Simulation summary

FeMnV2 (110) (P4/mmm), t_film = 8.0 Å | optB88-vdW (remark: doubtful) | DOS within ~0.2 eV of EF: 0.859 states/eV per atom
VMoS4 (Pmma), two-dimensional crystal, number of layers: 2 | PBE+D3(BJ) | DOS within ~0.2 eV of EF: 0.539 states/eV per atom
NiIrSi2 (Pmc2_1) | DFT-r2SCAN | DOS within ~0.2 eV of EF: 0.316 states/eV per atom
Ni3Pt, thin (111)-oriented layer, ~8 Å thick | DFT-PBE | DOS within ~0.2 eV of EF: 1.666 states/eV per atom | near-EF spin polarization: -76.23 % | maximum site-projected spin moment: 0.813 μB
Ti2Sn2MoSe10 (C2), sheet, 2 layers | DFT (LDA) (remark: doubtful: the cells may differ in a second way, such as a distortion that only some of them made, so their differences needn't come from the stated change) | DOS within ~0.2 eV of EF: 0.310 states/eV per atom
B2 RuAl (Pm-3m) | DFT-r2SCAN | DOS within ~0.2 eV of EF: 0.769 states/eV per atom | mean Fermi speed: 5.732 10⁵ m/s
TiHfGeSi3 (100) (C2), t_film = 6.5 Å | DFT-r2SCAN | DOS within ~0.2 eV of EF: 0.501 states/eV per atom
Co2NiSi6 (I4/mmm) | DFT (LDA) | DOS within ~0.2 eV of EF: 0.263 states/eV per atom
PdCoMn2 (P4/mmm) | vdW-DF2 | DOS within ~0.2 eV of EF: 0.463 states/eV per atom | mean Fermi speed: 3.748 10⁵ m/s | near-EF spin polarization: 50.40 % | maximum site-projected spin moment: 3.568 μB
WNbSi4 (Cmmm) | vdW-DF-cx | DOS within ~0.2 eV of EF: 0.256 states/eV per atom
YB4 (P4/mbm), (100) surface, 10.5 Å film | DFT (LDA) | DOS within ~0.2 eV of EF: 0.232 states/eV per atom
PtTiSe2Te2 (Pm), two-dimensional crystal, layer number N = 1 | rev-vdW-DF2 | DOS within ~0.2 eV of EF: 0.348 states/eV per atom
Si3C2Ge (I-4m2), (100) surface, 9.8 Å film | DFT (LDA) | DOS within ~0.2 eV of EF: 0.139 states/eV per atom
InMg5 (P-62m) | DFT-PBE (remark: doubtful) | DOS within ~0.2 eV of EF: 0.447 states/eV per atom
theta-CuAl2 (100), t_film = 6.1 Å | DFT-PBE | DOS within ~0.2 eV of EF: 0.412 states/eV per atom
yttrium hexaboride (YB6) (Pm-3m) | DFT (LDA) | DOS within ~0.2 eV of EF: 0.118 states/eV per atom
rocksalt tantalum carbide (110) (Fm-3m), t_film = 6.3 Å | optB88-vdW | DOS within ~0.2 eV of EF: 0.416 states/eV per atom
In3Ni2 (0001) (P-3m1), t_film = 5.3 Å | DFT-PBEsol | DOS within ~0.2 eV of EF: 0.623 states/eV per atom
NiW (110) (P4/mmm), t_film = 9.3 Å | DFT-PBEsol | DOS within ~0.2 eV of EF: 0.943 states/eV per atom
Au3K2, thin (100)-oriented layer, roughly 7 Å in thickness, outermost Au sites occupied by Ag | DFT-PBEsol (remark: doubtful) | DOS within ~0.2 eV of EF: 0.306 states/eV per atom
Ta2BP (R-3m) | DFT-PBE | DOS within ~0.2 eV of EF: 0.372 states/eV per atom | mean Fermi speed: 4.510 10⁵ m/s
CoFe3 (Cmmm) | DFT-r2SCAN | DOS within ~0.2 eV of EF: 0.441 states/eV per atom | mean Fermi speed: 4.996 10⁵ m/s | near-EF spin polarization: -41.25 % | maximum site-projected spin moment: 2.808 μB
Pd2TeS3 (P21), (001) surface, 6.2 Å film | DFT-r2SCAN (remark: doubtful: the cells may differ in a second way, such as a distortion that only some of them made, so their differences needn't come from the stated change) | DOS within ~0.2 eV of EF: 0.161 states/eV per atom
CoSi2, (111) film, about 12 Å thick, with Ta for the outermost Si | DFT-PBE | DOS within ~0.2 eV of EF: 0.341 states/eV per atom